Computed values

r2SCAN+U predicts that ZnWO3 (zinc tungsten oxide) in C2/m, #12 has a net moment per magnetic atom from an unconstrained noncollinear calculation of 0.00 μ_B.
r2SCAN+U+rVV10 gives CuSe2O5 (copper diselenite) in C2/c, #15 a net moment per magnetic atom from an unconstrained noncollinear calculation of 0.00 μ_B.
r2SCAN+U+rVV10 gives Fe3S2I5 in I-4, #82 a net moment per magnetic atom from an unconstrained noncollinear calculation of 0.00 μ_B.
r2SCAN+U gives AgMnF6 (silver manganese fluoride) in P-1, #2 a net moment per magnetic atom from an unconstrained noncollinear calculation of 1.00 μ_B.
r2SCAN gives Ba3RuO6 (barium ruthenium oxide) in P2_1/c, #14 a net moment per magnetic atom from an unconstrained noncollinear calculation of 0.00 μ_B.
r2SCAN+U gives LaCuO3 (lanthanum copper oxide) in Fd-3m, #227 a net moment per magnetic atom from an unconstrained noncollinear calculation of 0.00 μ_B.
r2SCAN+U gives Na2Mn2Si2O7 in P2_1/c, #14 a net moment per magnetic atom from an unconstrained noncollinear calculation of 0.00 μ_B.
r2SCAN gives Mg8Fe2O11 (magnesium iron oxide) in P-1, #2 a net moment per magnetic atom from an unconstrained noncollinear calculation of 0.00 μ_B.